Computed values

Task: estimate the transition-state theory on HSE06-D3(BJ)//r2SCAN+rVV10 result for the reaction SiH3Cl(g) → SiH3* + Cl* (dissociative adsorption) at two neighbouring top atoms (bare Si and bare Si) on otherwise H-covered 4H-SiC(0001) (0.98 nm² cell) (remark: r2SCAN+rVV10 missed its lab check on barriers; a spin crossing wasn't calculated; its electronic state is in doubt).
Answer: log10(rate/s⁻¹) per free site from the gas at 1 Torr, 1100 °C 3.6, log10(rate/s⁻¹) per free site from the gas at 1 Torr, 1350 °C 3.6, log10(rate/s⁻¹) per free site from the gas at 1 Torr, 1600 °C 3.6 and log₁₀ of the first-order rate constant for reaction from the adsorbed state, in s⁻¹, at 1100 °C 11.4

Q: What does ωB97M-V//ωB97X-D3(BJ) give for the gas-phase dissociation CuCp(NCMe) → CuCp + MeCN (NCMe: acetonitrile) (remark: not checked against measurements)?
A: The bond dissociation energy at 0 K is 1.39 eV.

Q: What does G₀W₀@r2SCAN + r2SCAN relaxation energies give for a substitutional As impurity at the Si site (As_Si) in sinoite (Si2ON2) (remark: an unsure finite-size correction; the host's gap may be too narrow; not converged with the cell's size; not checked against measurements)?
A: The transition level ε(1-/3-) measured from the VBM is 6.28 eV.

Task: estimate the PBEsol result for diffusion of the Al vacancy in bulk NiAl (remark: the same calculation in r2SCAN missed its lab check).
Answer: migration energy 1.91 eV

Q: What does PBEsol on r2SCAN+rVV10 geometries give for La in place of Al at the 180° domain wall on (21-30) in wurtzite AlN (an IDB* with a kink every 2½ cells, whose step moves those kinks, charge 0, one defect per 82 Å² of wall) (remark: not checked against measurements)?
A: The energy barrier for the domain wall to step through the defect in the easier direction is 0.662 eV, the harder-direction activation barrier for a domain-wall step across the defect is 0.726 eV, the overall energy barrier for the domain wall to pass the defect, easier direction is 1.105 eV, the overall DW propagation barrier across the defect site (harder direction) is 1.133 eV and the clean-wall barrier for an equal wall area is 0.940 eV.

Task: estimate the PBE0-D3(BJ)//ωB97X-D3(BJ) result for the gas-phase dissociative electron attachment e⁻ + MoO2Cl(OtBu) → MoOCl(OtBu) + O⁻ (remark: not checked against measurements).
Answer: thermodynamic threshold energy at 0 K 4.79 eV

Q: What does transition-state theory with Eckart tunneling on PBE0-D3(BJ)//ωB97X-D3(BJ) give for the gas-phase abstraction NbCl5 + H → NbCl4 + HCl (remark: not checked against measurements)?
A: The log10 of the high-pressure-limit rate constant (cm³ molecule⁻¹ s⁻¹) at 100 °C is -10.5, the log10 of the high-pressure-limit rate constant (cm³ molecule⁻¹ s⁻¹) at 200 °C is -10.4, the log10 of the high-pressure-limit rate constant (cm³ molecule⁻¹ s⁻¹) at 300 °C is -10.2 and the log10 of the high-pressure-limit rate constant (cm³ molecule⁻¹ s⁻¹) at 400 °C is -10.1.

Q: What does LAK ΔSCF on r2SCAN geometries give for an In atom (neighbours O at 2.05, 2.08, 2.11, 2.19 and 2.33 Å; nearest metal In at 3.17 Å; 2.08 Å from the defect) at an O vacancy (charge +2; the missing O was bonded to 1 In and 2 Ga; nearest metals Ga at 2.0 Å, In at 2.1 Å, Ga at 2.3 Å, Zn at 2.7 Å and In at 3.4 Å) in a-In–Ga–Zn–O with cation ratio In:Ga:Zn = 3:1:1 (remark: not checked against measurements; a learned potential made the glass; without the cell's charged background, about 0.2 eV higher per unit of positive charge)?
A: The ΔBE(In 3d) relative to the In mean in the defect-free film is 0.37 eV.

Q: What does PBEsol ΔSCF on r2SCAN+rVV10 geometries give for a surface Hf atom (bonded to 6 O and H, and to C of the adsorbate; 1.5 Å below the adsorbate-free surface's top heavy atom; one of 2 alike) beside intact adsorbed AlMe3 on hydroxylated monoclinic HfO2(-111) surface (2.3 terminal OH/nm², 2.3 bridging OH/nm²) (coverage 0.76 per nm²) (remark: its lab check passed, but had no case like this; less sure for a transition metal in a compound)?
A: The XPS chemical shift of Hf 4f7/2 from the substrate component is 0.01 eV.

Task: estimate the HSE06 on r2SCAN geometries result for an O atom (bonded to 2 In and 2 Zn; 3.57 Å from the defect) at an O vacancy holding one H (charge +1; as H on metal; the missing O was bonded to 1 In, 1 Ga and 2 Zn; nearest metals Ga at 1.9 Å, In at 2.2 Å, Zn at 2.3 Å, Zn at 2.5 Å and Zn at 3.6 Å) in amorphous InGaZnO4 (cooled at 270 K/ps) (remark: such values missed their lab check; a learned potential made the glass; includes a lasting rearrangement of the glass).
Answer: ¹⁷O quadrupolar coupling constant C_Q 2.93 MHz

Task: estimate the LAK on r2SCAN geometries result for an O atom (bonded to 4 In at 2.10 to 2.43 Å) in amorphous In-Ga mixed oxide with a molar In-to-Ga ratio of 3:1 (defect-free, quenched sample 1) (remark: such values missed their lab check; a learned potential made the glass; the sign means little, as η is near 1).
Answer: ¹⁷O quadrupolar coupling constant C_Q 2.83 MHz

Task: estimate the RPBE result for Al–vacancy pair on the Ni sublattice in Ni2Al3 (P-3m1) (remark: the same calculation in r2SCAN missed its lab check on diffusion in compounds; a lower path may exist).
Answer: activation energy for migration within the ab plane 2.02 eV, Q⊥c (formation plus migration), stoichiometric crystal at 300 °C 3.05 eV, basal-plane migration barrier relative to the lowest metastable state on the path 1.86 eV, migration barrier along c 2.39 eV and activation energy for diffusion along c (formation + migration), stoichiometric crystal at 300 °C 3.43 eV

Task: estimate the rev-vdW-DF2//r2SCAN+rVV10 result for the reaction HfCp(NMe2)3 → C11H22HfN3* + H* (by C-H scission; HfCp(NMe2)3 = (cyclopentadienyl)tris(dimethylamido)hafnium) on clean Co(0001) (0.84 nm² cell) (remark: not checked against measurements).
Answer: ΔE_rxn (separated reactants → adsorbed products) -1.42 eV

Task: estimate the r2SCAN result for an Al interstitial (Al_i) in periclase (MgO) (charge +3).
Answer: aluminum–oxygen distance for the 4 closest oxygen neighbors 1.72 angstrom, radial force constant k_r between Al and each of its 4 nearest O neighbours 20.1 eV/Å², aluminum–magnesium distance for the 4 closest magnesium neighbors 2.33 angstrom and radial force constant k_r between Al and each of its 4 nearest Mg neighbours 9.5 eV/Å²

Task: estimate the r2SCAN+rVV10 result for hydroxylated anatase TiO2 (001) (4.7 terminal OH nm⁻²) loaded with 3.1 HF nm⁻² (1.28 nm² cell).
Answer: avg. Bader partial charge, added F on 1 Ti -0.68 e and mean bonded F-Ti interatomic distance, added F attached to 1 Ti 1.810 angstrom

Q: What does r2SCAN+rVV10//rev-vdW-DF2 give for CH3CH(CH3)OH_ads on nickel (111) (remark: the same calculation in rev-vdW-DF2 missed its lab check)?
A: The adsorption energy ΔE_ads (exothermic negative) is -0.90 eV and the formation energy taking CH4(g), H2O(g) and H2(g) as reference states is 1.47 eV.